r²SCAN run on O interstitial (O_i) near the interface, m-HfO₂(001) on a-SiO₂, 2.1 Å into the monoclinic HfO2 from interface 1, bonded to 1 O at charge +2, bonded to 1 Hf + 2 Si at charge -2 (remark: one site in one model; a metastable level in HSE06; includes a wider rearrangement of the stack; the defect moves or rebonds away from this site; not converged with the cell's size; the same calculation in HSE06 missed its lab check) finished: 0/-1 transition energy with respect to the valence-band top of monoclinic HfO₂ = 1.73 eV, -1/-2 transition energy with respect to the valence-band top of monoclinic HfO₂ = 1.28 eV